| crystal | space group | case | functional | remark | electron affinity [eV] |
|---|---|---|---|---|---|
| BaVF6 | R-3m | (11-20) surface, 3.7 Å film | DFT-r2SCAN | - | 5.3 |
| Na2MgSnSe4 | I-4, #82 | (100)-oriented surface, 13.8 Å thick film | HISS | - | 3.8 |
| Ba2AuN | R-3m, #166 | (11-20)-oriented surface, 18.0 Å thick film | WC | - | 1.6 |
| ordered In0.5Ga0.5P0.75As0.25 | Cm, #8 | (010)-oriented surface, 4.0 Å thick film | DFT-PBEsol | - | 3.8 |
| Li2TeI6 | - | two-dimensional crystal | WC | - | 4.2 |
| SrSeO3 | Pnma | (100) surface, 12.5 Å film | DFT (LDA) | - | 2.1 |
| KNaCdSnS4 | I-4 | (100) surface, 10.5 Å film | DFT-HSE06 | - | 3.7 |
| CuSn2GaO4 | C2/m, #12 | (100)-oriented surface, 5.6 Å thick film | r2SCAN+D3(BJ)-ATM | - | 2.5 |
| antiperovskite Sr3GeO | Pnma, #62 | (100)-oriented surface, 14.2 Å thick film | r2SCAN+D3(BJ)-ATM | - | 1.7 |
| KGdTe4 | P4/nbm, #125 | (100)-oriented surface, 13.5 Å thick film | DFT-r2SCAN | - | 3.8 |
| Pb3SnSe4 | P4/mmm, #123 | (110)-oriented surface, 6.1 Å thick film | DFT-HSE06 | - | 2.9 |
| YbTaO4 | P2/c | (010) surface, 10.7 Å film | DFT-r2SCAN | 4f levels left out | 3.4 |